DFT results

formula & space group & case & functional & result \\
\hline
NiPdGe2 & Pmn21 & - & DFT (r2SCAN) & DOS within ~0.4 eV of E_F 0.299 states/eV per atom; formation energy referenced to the Pnma phases of NiGe and PdGe 45.46 meV per atom \\
Co2PtNi3 & C2/m & neutral Co vacancy defect (next to 6 Co and 6 Ni), simulation box of 36 atoms & DFT-PBEsol & DOS within ~0.4 eV of E_F 1.233 states/eV per atom; spin polarisation of the electronic states near the Fermi level -60.76 %; M_tot per cell 33.11 μ_B; largest atomic spin magnetic moment 1.884 μ_B \\
In6Se3S2 & C2/m & neutral interstitial S, simulation box of 33 atoms & DFT-PBEsol & DOS within ~0.4 eV of E_F 0.289 states/eV per atom \\
TiAuIn2 & P4/mmm & neutral In on the Au site, simulation box of 32 atoms & HSEsol & DOS within ~0.4 eV of E_F 0.391 states/eV per atom \\